r2SCAN predicts that N2PuTeZr [P21/m, monoclinic] has a current spin polarization of 100 %.
r2SCAN+rVV10 gives Rb2UPuSe4 (rubidium uranium plutonium selenide) [P2/m, monoclinic] a current spin polarization of 100 %.
r2SCAN predicts that KRhUS3 (potassium rhodium uranium sulfide) [Cmcm, orthorhombic] has a current spin polarization of -17 %.
r2SCAN+rVV10 gives Rb2U2NpS6 (rubidium uranium neptunium sulfide) [C2/m, monoclinic] a current spin polarization of 100 %.
r2SCAN+U gives Ba3AcMn2O8 (barium actinium manganese oxide) [Amm2, orthorhombic] a current spin polarization of 100 %.
r2SCAN gives Na3Pu3VS8 (sodium plutonium vanadium sulfide) [R-3m, rhombohedral] a current spin polarization of 100 %.
r2SCAN+rVV10 predicts that Cs3U3SnS8 (cesium uranium tin sulfide) [R-3m, rhombohedral] has a current spin polarization of 100 %.
r2SCAN+rVV10 gives Rb3Ce2MgS6 (rubidium cerium magnesium sulfide) [C2/m, monoclinic] a current spin polarization of 100 %.